According to HSE06 on r²SCAN geometries, an O atom (bonded to 2 In and 2 Zn at 2.02 to 2.20 Å) in amorphous InGaZnO₄ cooled from the melt at 3 K/ps (defect-free, quenched sample 3) (remark: such values missed their lab check; a learned potential made the glass) has a ¹⁷O quadrupolar coupling constant C_Q of 1.57 MHz.